DFT results

cubic zinc selenide (ZnSe) [F-43m], interstitial Na atom at an intrinsic stacking fault (ISF) on (111), charge state +1 by PBEsol on r²SCAN geometries (remark: not checked against measurements) → minimum segregation energy over sites in the planar fault, for the side of the polar fault on which the defect has the lower energy, negative if bound to the fault -0.324 eV
cubic indium arsenide (InAs) [F-43m], C_As at the ISF on the (111) plane, charge state -1 by DFT-r2SCAN (remark: not checked against measurements) → dopant segregation energy at the site closest to the fault plane, taken from the side of the polar fault with the lower dopant energy, negative values meaning segregation is favored 0.043 eV, minimum segregation energy over sites near the planar fault, for the side of the polar fault on which the defect has the lower energy, negative if bound to the fault 0.010 eV
hexagonal aluminum nitride (AlN) [P6_3mc], C_N at the (11-20) prismatic stacking fault, 1/2[1-101] translation, in the -1 charge state by HSE06 on r²SCAN geometries (remark: not checked against measurements) → E_seg at the site nearest the fault plane, negative for binding 0.075 eV, ΔE_seg (most favorable site near the fault, negative = segregation favored) -0.004 eV
cubic silicon (Si) [Fd-3m], H in an interstitial site at the coherent twin boundary with (111) twin plane, charge state +1 by PBEsol on rescaled r²SCAN geometries (VASP) (remark: not checked against measurements) → minimum segregation energy over the fault sites (E_seg < 0 when bound) -0.054 eV
S in place of one Ni atom 0.7 Å below the Ni-terminated δ-Ni2Si(100) surface, axes b < a < c, S relaxes off the site by r²SCAN+rVV10 on rescaled rev-vdW-DF2 geometries (remark: the same calculation in rev-vdW-DF2 missed its lab check on pure metals; run without spin, though it may be magnetic; metastable, as the impurity lies lower away from the site) → E_segr from a like site at 3.8 Å depth to this site (negative if exothermic) -1.99 eV
Al3Sc [Pm-3m], Ti on Al's site at the superlattice intrinsic stacking fault on (111), with a shift of 1/3[-1-12] by DFT-r2SCAN (remark: not checked against measurements) → E_seg at the site nearest the fault plane, negative for binding -0.173 eV, change in fault energy per 1% of sites, estimated for a dilute random solid solution -13.6 mJ/m²
cubic copper (Cu) [Fm-3m], Li_Cu at the ISF on the (111) plane by RPBE on r²SCAN geometries (remark: not checked against measurements) → E_seg at the site nearest the fault plane, negative for binding -0.017 eV
Ta [Im-3m], V on Ta's site at the coherent twin boundary on (112), after sliding sideways from the ideal structure by DFT-r2SCAN (remark: not checked against measurements) → E_seg at the site nearest the fault plane, negative for binding 0.023 eV, ΔE_seg (most favorable site near the fault, negative = segregation favored) -0.040 eV
hexagonal silicon carbide (SiC) [P6_3mc], substitutional In on the Si site at the (3,1) single Shockley stacking fault on the (0001) plane, polytype 4H, Zhdanov numbers along the outward normal of the Si face, net charge -1 by PBEsol on rescaled r²SCAN geometries (VASP) (remark: not checked against measurements; uncertain by about 0.005 eV from the potential step across the fault) → segregation energy (on the site nearest the fault plane, negative if bound, from the bulk's hexagonal site, from the side of the polar fault on which the guest's energy is lower) 0.023 eV, segregation energy (on the lowest site near the fault, negative if bound, from the bulk's hexagonal site, from the side of the polar fault on which the guest's energy is lower) -0.067 eV
Os [P63/mmc], interstitial H at the I2 stacking fault on (0001) by RPBE on r²SCAN geometries (remark: not checked against measurements) → minimum segregation energy over the fault sites (E_seg < 0 when bound) -0.217 eV
hexagonal zinc oxide (ZnO) [P6_3mc], Al substituting for Zn at the I1 intrinsic stacking fault on (0001), charge state +1 by DFT-r2SCAN (remark: not checked against measurements) → dopant segregation energy at the site closest to the fault plane, taken from the side of the polar fault with the lower dopant energy, negative values meaning segregation is favored 0.029 eV, minimum segregation energy over sites near the planar fault, for the side of the polar fault on which the defect has the lower energy, negative if bound to the fault 0.002 eV
BN [F-43m], interstitial H at the coherent twin boundary on (111), a rotation twin, charge +1 by PBEsol on r²SCAN geometries (remark: not checked against measurements) → minimum segregation energy over sites in the planar fault, for the side of the polar fault on which the defect has the lower energy, negative if bound to the fault -0.051 eV, minimum segregation energy over sites near the planar fault, for the side of the polar fault on which the defect has the lower energy, negative if bound to the fault -0.060 eV